Calculated properties

## SiO₂ glass, reaction Si-O + H2 → Si-H + H-O of one molecule with one Si-O bond, lowest value found among bonds of this type
r2SCAN on r2SCAN+rVV10 geometries results
remark: barely checked against measurements; a learned potential made the glass; probably about 0.2 eV too low, to judge by coupled cluster on molecules
energy of the transition state with respect to the separated reactants (free molecule and glass): 2.06 eV

## clean (110) facet of W, reaction [CH3S]* + Hf(NMe2)4 → NMe2* + [CH3S]Hf(NMe2)3 (Hf(NMe2)4 = tetrakis(dimethylamido)hafnium) at a full inhibitor layer of methanethiol (bound by MeSH → CH3S* + ½ H2; 8.1 per nm²), 1.48 nm² of surface per supercell
r2SCAN+rVV10 results
remark: not checked against measurements; from a constrained structure, not a true saddle
saddle-point energy relative to the isolated reactants: 4.72 eV
activation barrier from the adsorbed state: 5.52 eV

## amorphous Si₃N₄ film surface with NH₂ and NH site densities of 4.3 and 4.3 nm⁻², respectively, reaction [C5H7O2]* + Hf(NO3)4 → NO3* + [C5H7O2]Hf(NO3)3 at a full inhibitor layer of acetylacetone (enol) (bound by Hacac + NH2* → C5H7O2* + NH3; 3.4 per nm²), less one molecule per cell,, 1.16 nm² of surface per supercell
r2SCAN+rVV10 results
remark: not checked against measurements; from a constrained structure, not a true saddle; its edge-sharing tetrahedra may be unusually reactive; one patch of a glass that a learned potential made; the slab has a lower form
saddle-point energy relative to the isolated reactants: 0.97 eV
activation barrier from the adsorbed state: 2.70 eV

## clean (0001) facet of Ru, reaction [C6H13S]* + Ru(tmm)(CO)3 → [C6H13S]Ru(tmm)(CO)2* + CO (Ru(tmm)(CO)3 = tricarbonyl(trimethylenemethane)ruthenium) at a full inhibitor layer of hexanethiol (bound by HexSH → C6H13S* + ½ H2; 5.7 per nm²), 1.57 nm² of surface per supercell
rev-vdW-DF2//r2SCAN+rVV10 results
remark: not checked against measurements; a higher saddle may lie on the way; from a constrained structure, not a true saddle
saddle-point energy relative to the isolated reactants: 2.64 eV
activation barrier from the adsorbed state: 2.89 eV